Computed values

formula; space group; system; functional; remark; surface energy σ [J/m2]
Sr4Cu2O7(001) slab; C2/m; -; r²SCAN; -; 0.7
Sc5Ga3(103) slab; I4/mcm; -; r2SCAN+rVV10; -; 1.6
AgZnGaSe3(100) slab; Cm; -; r²SCAN; may be polar; 0.5
Mg2CdZn2S5(510) slab; Cm; -; r²SCAN; -; 0.5
CuMg2InS4; I-42m; (102) surface; r²SCAN; -; 0.6
Rb2Zn3O4(221) slab; C2/c; -; r²SCAN; -; 0.6
CaLa3O4Se3; Amm2; (001) surface; r²SCAN; -; 0.7
Hf2In(211) slab; I4/mcm; -; r²SCAN; -; 1.6